Zr2GeBiTe2 [P-4m2]
functional: rSCAN
reflectance at 589 nm: 48.95 %
refractive index at 589 nm: 3.916
extinction coefficient at 589 nm: 2.553
refractive index at 193 nm: 1.134
extinction coefficient at 193 nm: 2.342

Rb3SF [Pm-3m]
functional: G0W0+BSE
reflectance at 589 nm: 9.579 %
refractive index at 589 nm: 1.896

Al3Zr2 [Fdd2], under biaxial strain of -3% in the (001) plane
functional: MS-B86bl
reflectance at 589 nm: 51.47 %
refractive index at 589 nm: 3.609
extinction coefficient at 589 nm: 2.916
refractive index at 193 nm: 1.598
extinction coefficient at 193 nm: 2.773

Sn2Os3Nb2 [R3m], -3% axial strain in the [0001] direction
functional: DFT (PBEsol)
reflectance at 589 nm: 55.85 %
refractive index at 589 nm: 5.612
extinction coefficient at 589 nm: 2.670
refractive index at 193 nm: 1.478
extinction coefficient at 193 nm: 2.508

Nb8AlCo3Mo4 [Pm-3m]
functional: BEEF-vdW
reflectance at 589 nm: 64.08 %
refractive index at 589 nm: 4.383
extinction coefficient at 589 nm: 4.453
refractive index at 193 nm: 0.837
extinction coefficient at 193 nm: 2.712

ZnRh2Nb [I4/mmm]
functional: DFT (r2SCAN)
reflectance at 589 nm: 54.41 %
refractive index at 589 nm: 4.702
extinction coefficient at 589 nm: 2.957
refractive index at 193 nm: 1.142
extinction coefficient at 193 nm: 2.453

Cu5Pd4 [C2/m]
functional: DFT (r2SCAN)
reflectance at 589 nm: 63.70 %
refractive index at 589 nm: 2.221
extinction coefficient at 589 nm: 3.755
refractive index at 193 nm: 0.999
extinction coefficient at 193 nm: 1.621

TaW5Mo4 [P4/mmm]
functional: r2SCAN-L
reflectance at 589 nm: 57.14 %
refractive index at 589 nm: 3.815
extinction coefficient at 589 nm: 3.524
refractive index at 193 nm: 1.060
extinction coefficient at 193 nm: 3.175

normal spinel Al2MgO4, +1.5% axial strain in the [111] direction
functional: r2SCAN-L
reflectance at 589 nm: 7.016 %
refractive index at 589 nm: 1.721
extinction coefficient at 589 nm: 0.000
refractive index at 193 nm: 1.966
extinction coefficient at 193 nm: 0.170
experiment: unstrained Al2MgO4 (Fd-3m): refractive index 1.72 (mean index)

FeMo2B2 [P4/mbm], under biaxial strain of +1.6% in the (110) plane
functional: DFT (PBEsol)
reflectance at 589 nm: 58.75 %
refractive index at 589 nm: 3.687
extinction coefficient at 589 nm: 3.712
refractive index at 193 nm: 1.675
extinction coefficient at 193 nm: 2.685

Zr4AgC2Bi [P-6m2]
functional: DFT (PBEsol)
reflectance at 589 nm: 49.57 %
refractive index at 589 nm: 2.811
extinction coefficient at 589 nm: 2.788
refractive index at 193 nm: 1.847
extinction coefficient at 193 nm: 2.331

GaFeMn2N [P4/mmm]
functional: DFT (PBEsol)
remark: doubtful: it relaxed to a cell whose proportions differ from the given one's by over 8%
reflectance at 589 nm: 57.91 %
refractive index at 589 nm: 2.826
extinction coefficient at 589 nm: 3.496
refractive index at 193 nm: 1.418
extinction coefficient at 193 nm: 2.613

Ru2SrO6 [P-31m]
functional: DFT (r2SCAN)
reflectance at 589 nm: 3.466 %
refractive index at 589 nm: 1.447
extinction coefficient at 589 nm: 0.088
refractive index at 193 nm: 2.565
extinction coefficient at 193 nm: 1.174

La5As4Bi [I4/mmm], -2% axial strain in the [110] direction
functional: DFT (r2SCAN)
reflectance at 589 nm: 33.35 %
refractive index at 589 nm: 3.167
extinction coefficient at 589 nm: 1.281
refractive index at 193 nm: 1.518
extinction coefficient at 193 nm: 2.471

RhCaN [P42/mmc]
functional: TPSS
remark: doubtful
reflectance at 589 nm: 53.42 %
refractive index at 589 nm: 1.306
extinction coefficient at 589 nm: 2.428

ScGeIO6 [P312]
functional: DFT (PBEsol)
remark: doubtful: two programs disagree under PBEsol
reflectance at 589 nm: 12.16 %
refractive index at 589 nm: 2.042
extinction coefficient at 589 nm: 0.209
refractive index at 193 nm: 2.448

AlIrO4 [I41md], at 7.5 GPa
functional: DFT (r2SCAN)
reflectance at 589 nm: 26.22 %
refractive index at 589 nm: 2.274
extinction coefficient at 589 nm: 1.269
refractive index at 193 nm: 2.292
extinction coefficient at 193 nm: 0.875

Pd3RhHf2 [P4mm]
functional: DFT (PBEsol)
reflectance at 589 nm: 37.90 %
refractive index at 589 nm: 2.684
extinction coefficient at 589 nm: 1.928
refractive index at 193 nm: 1.279
extinction coefficient at 193 nm: 2.274

Mo5V3 [P4/mmm]
functional: DFT (r2SCAN)
reflectance at 589 nm: 59.12 %
refractive index at 193 nm: 0.822

Ce2Ni4InSi3 [P-4m2]
functional: DFT (PBEsol)
reflectance at 589 nm: 51.95 %
refractive index at 589 nm: 2.449
extinction coefficient at 589 nm: 2.914
refractive index at 193 nm: 1.824
extinction coefficient at 193 nm: 2.180

NiKO6I [P312], +2.4% axial strain in the [0001] direction
functional: hybrid DFT (HSE06)
remark: doubtful: two programs disagree under PBEsol
reflectance at 589 nm: 12.86 %
extinction coefficient at 589 nm: 0.000
refractive index at 193 nm: 1.510

Ni4Co5Ti [P4/mmm]
functional: DFT (PBEsol)
reflectance at 589 nm: 64.43 %
refractive index at 589 nm: 2.962
extinction coefficient at 589 nm: 4.197
refractive index at 193 nm: 1.180
extinction coefficient at 193 nm: 2.080

ZnSnPb2Te4 [P4/mmm]
functional: SOGGA
reflectance at 589 nm: 67.60 %
refractive index at 589 nm: 4.123
extinction coefficient at 589 nm: 4.965
refractive index at 193 nm: 1.228
extinction coefficient at 193 nm: 1.961

InCu4La [Cmmm]
functional: DFT (PBEsol)
reflectance at 589 nm: 57.31 %
refractive index at 589 nm: 1.783
extinction coefficient at 589 nm: 2.994
refractive index at 193 nm: 0.946
extinction coefficient at 193 nm: 1.848